DFT results

The N_i–Sc_Ga complex in wurtzite GaN (charge +2, spin 1/2, about Cs symmetry, nucleus: Ga with 3 N at 1.87 Å, 2.56 Å from the atom with the most spin) was studied in PBEsol on HSE06 geometries (remark: the isotropic part lacks core polarization), where its A_iso(⁶⁹Ga) equals 3.99 MHz and its Ga-69 dipolar hyperfine constant A_dip (A∥ = A_iso + 2A_dip) equals 0.31 MHz.